Computed values

Compound, Space group, Theory, Remark, Result
AuRaSeF, No. 129, DFT (PBEsol), -, lowest zone-centre optic mode frequency (negative when imaginary) -53.68 cm⁻¹
Cu2HfSe3, P21/m, optPBE-vdW, doubtful: the result may owe much to the strain of another method's geometry, calculated E_g 0.4 eV